Compound, Symmetry, Case, Method, Result, experimental value
CoSr₂O₂Cl₂, No. 139, -, r2SCAN, minimum optical phonon frequency ω_min at the Γ point (imaginary modes negative) 92.29 1/cm, -
KHBr₂, No. 166, uniaxial strain ε = -1.2% along [11̄00], r2SCAN, minimum optical phonon frequency ω_min at the Γ point (imaginary modes negative) 54.58 1/cm, -
CrB-type TaB, -, strained +3% in shear between [100] and [010], HSE03, minimum optical phonon frequency ω_min at the Γ point (imaginary modes negative) 165.8 1/cm, -
PdCu2, P-3m1, -, HSE06, minimum optical phonon frequency ω_min at the Γ point (imaginary modes negative) 87.97 1/cm, -
Z phase (CrTaN), -, biaxially strained by +0.5% in the (100) plane, PBEsol, minimum optical phonon frequency ω_min at the Γ point (imaginary modes negative) 107.1 1/cm, -
Pd₃Ru, No. 221, -, HSE06, minimum optical phonon frequency ω_min at the Γ point (imaginary modes negative) 156.0 1/cm, -
MgCd2ZnS4, R3m, -, HSE06, minimum optical phonon frequency ω_min at the Γ point (imaginary modes negative) 38.54 1/cm, -
YNiCdSi2, I-4m2, -, PBEsol, minimum optical phonon frequency ω_min at the Γ point (imaginary modes negative) 109.3 1/cm, -
Zn₅MgO₆, No. 156, -, PBEsol, minimum optical phonon frequency ω_min at the Γ point (imaginary modes negative) 51.20 1/cm, -
Ti₅NbC₆, No. 164, -, HSE06, minimum optical phonon frequency ω_min at the Γ point (imaginary modes negative) 111.8 1/cm, -
Ta2PtCu3, R-3m, -, PET-OMat-S (machine-learned potential), minimum optical phonon frequency ω_min at the Γ point (imaginary modes negative) 69.85 1/cm, -
HfTi2N2, Immm, -, PET-OMat-S (machine-learned potential), minimum optical phonon frequency ω_min at the Γ point (imaginary modes negative) 118.5 1/cm, -
Al₄NP₂As, No. 8, -, r2SCAN, minimum optical phonon frequency ω_min at the Γ point (imaginary modes negative) 103.0 1/cm, -
AlCuTe₂, No. 122, "biaxially strained by +3% in the (100) plane, cell otherwise fixed", MACE-MPA-0+D3(BJ) (machine-learned potential), minimum optical phonon frequency ω_min at the Γ point (imaginary modes negative) 58.48 1/cm, -
AlGaSb₂, No. 160, -, PET-OMat-S (machine-learned potential), minimum optical phonon frequency ω_min at the Γ point (imaginary modes negative) 40.08 1/cm, -
InSc₂Y₂N₅, No. 71, -, PBEsol, minimum optical phonon frequency ω_min at the Γ point (imaginary modes negative) 84.97 1/cm, -
BaIrGe2, R-3m, -, r2SCAN, minimum optical phonon frequency ω_min at the Γ point (imaginary modes negative) 48.12 1/cm, -
BSCl, No. 11, -, rVV10, minimum optical phonon frequency ω_min at the Γ point (imaginary modes negative) 88.21 1/cm, -
Pd₅CaSi, No. 123, -, PBEsol, minimum optical phonon frequency ω_min at the Γ point (imaginary modes negative) 84.56 1/cm; ρph(300 K) in the ab plane 9.973 μΩ·cm; phonon-limited resistivity along the c axis at room temperature 9.122 μΩ·cm; electron-phonon mass enhancement parameter λ 0.132; electron mean free path at room temperature 21.27 nm, -
211 MAX phase AlTa₂C, -, "biaxially strained by +2.4% in the (101̄0) plane, cell otherwise fixed", PBEsol, minimum optical phonon frequency ω_min at the Γ point (imaginary modes negative) 57.59 1/cm, -
Al₄CoAg₃, No. 123, -, MACE-MPA-0 (machine-learned potential), minimum optical phonon frequency ω_min at the Γ point (imaginary modes negative) 33.45 1/cm, -
InNiRuSc, No. 216, -, PET-OMat-S (machine-learned potential), minimum optical phonon frequency ω_min at the Γ point (imaginary modes negative) 159.2 1/cm, -
L10 PtFe, No. 123, P = 12 GPa, r2SCAN, minimum optical phonon frequency ω_min at the Γ point (imaginary modes negative) 181.6 1/cm, -
KNa2TlBrCl3, Pm, -, SevenNet-0 (machine-learned potential), minimum optical phonon frequency ω_min at the Γ point (imaginary modes negative) 43.52 1/cm, -
Al₃PdZr₂, No. 166, uniaxial strain ε = +1.5% along [11̄00], r2SCAN, minimum optical phonon frequency ω_min at the Γ point (imaginary modes negative) 117.4 1/cm, -
BaSb₂As₂O₁₁, No. 166, -, MACE-MPA-0 (machine-learned potential), minimum optical phonon frequency ω_min at the Γ point (imaginary modes negative) -168.2 1/cm, -
6H-SiC, -, biaxially strained by -0.5% in the (101̄0) plane, PBEsol, minimum optical phonon frequency ω_min at the Γ point (imaginary modes negative) 139.1 1/cm; ε∞ (isotropic average) 7.162; isotropically averaged refractive index n(λ → ∞) 2.676, "unstrained SiC (6H, P63mc): electronic permittivity 6.7 (300 K), refractive index 2.6894 (at 498 nm)"
Ga₂Al₃Sb₂As₃, No. 8, biaxially strained by -1% in the (001) plane, HSE06, minimum optical phonon frequency ω_min at the Γ point (imaginary modes negative) 56.33 1/cm, -
cubic CaSiO₃ perovskite, -, biaxially strained by +3% in the (110) plane, HSE06, minimum optical phonon frequency ω_min at the Γ point (imaginary modes negative) 170.1 1/cm, -
WZ InAs, -, uniaxial strain ε = +1% along [112̄0], PET-MAD-S 1.6 (machine-learned potential), minimum optical phonon frequency ω_min at the Γ point (imaginary modes negative) 47.94 1/cm, -
CoI₃, No. 148, P = 1.5 GPa, rVV10, minimum optical phonon frequency ω_min at the Γ point (imaginary modes negative) 62.76 1/cm, -
AlGaAsSb, No. 156, -, PET-OMat-S (machine-learned potential), minimum optical phonon frequency ω_min at the Γ point (imaginary modes negative) 54.58 1/cm, -